| Compound | Symmetry | Functional | Result |
|---|---|---|---|
| Tl2ZrI4Cl2 | C2/m | r2SCAN+rVV10 | mean Bader charge (Tl) 0.70 e; mean Bader charge (Zr) 2.19 e; mean Bader charge (I) -0.56 e; mean Bader charge (Cl) -0.69 e |
| Nb6Cu7 | R-3m | r²SCAN | mean Bader charge (Nb) 0.62 e; mean Bader charge (Cu) -0.53 e |
| Sr2Ru2As2N | C2/m | r²SCAN | mean Bader charge (Sr) 1.40 e; mean Bader charge (Ru) 0.03 e; mean Bader charge (As) -0.80 e; mean Bader charge (N) -1.26 e |
| SrLaGe2 | Pmc21 | r²SCAN | mean Bader charge (Sr) 1.27 e; mean Bader charge (La) 1.24 e; mean Bader charge (Ge) -1.26 e |
| Re2Co21B6 | Fm-3m | r²SCAN | mean Bader charge (Re) 0.23 e; mean Bader charge (Co) 0.10 e; mean Bader charge (B) -0.42 e |
| K2ScNp3O12 | C2/m | r2SCAN+U | mean Bader charge (K) 0.93 e; mean Bader charge (Sc) 2.16 e; mean Bader charge (Np) 2.91 e; mean Bader charge (O) -1.06 e |
| MnFe | P-3m1 | r²SCAN | mean Bader charge (Mn) 0.07 e; mean Bader charge (Fe) -0.07 e |
| TlCuOsCl6 | C2 | r2SCAN+rVV10 | mean Bader charge (Tl) 0.79 e; mean Bader charge (Cu) 0.89 e; mean Bader charge (Os) 1.38 e; mean Bader charge (Cl) -0.51 e |